Calculated properties

| Compound | Symmetry | Case | Method | Result |
|---|---|---|---|---|
| Br$_{2}$ClCs$_{3}$ | P$\bar{3}$m1 | - | SOGGA11-X | theoretical band-gap energy 6.7 eV |
| AlCoCuRu | P4mm | +6.75% shear strain between [001] and [110] | PET-OMat-S (machine-learned potential) | elastic strain energy 23.20 meV/atom; shear component of the stress tensor 8.879 GPa |
| HfZr3Co4Pt4In4 | P-43m | spins parallel | DFT-LDA | V/N 16 Å3/atom |
| CoNi$_{2}$ | C2/m | - | MEAM (force field) | compression modulus 198 GPa |
| BTe | Fmm2 | - | HSE06+BSE | median optical excitation energy 4.679 eV |
| C$_{2}$N$_{2}$S | Cmce | - | PBEsol0 | theoretical minimum direct band gap 5.859 eV; median optical excitation energy 9.793 eV |
| GeHf$_{2}$ | I4/mcm | +1% uniaxial strain along [001] | r2SCAN meta-GGA | elastic strain energy 1.397 meV/atom; axial stress under uniaxial loading (tensile positive) 2.343 GPa |
| C$_{2}$H$_{6}$S$_{2}$ | P2$_{1}$2$_{1}$2$_{1}$ | +1.5% shear strain between [100] and [010] | PBEsol+D3 | m$_{h}$* (harmonic average over directions) 3.772 m_0 |